Calculations on Y3Pt4Si6 (P2_1/m, monoclinic) with DFT-r2SCAN yield a density of states at the Fermi level with spin-orbit coupling of 0.32 per eV per atom and a cohesive energy including spin-orbit coupling of 5.77 eV/atom.
Calculations on Ni6Cu5In (P2/m, monoclinic) with DFT-r2SCAN yield a shortest Ni–Ni bond length of 2.45 Å, a dNN(Ni–Cu) of 2.46 Å, a shortest Cu–Cu bond length of 2.47 Å and a dNN(Ni–In) of 2.55 Å.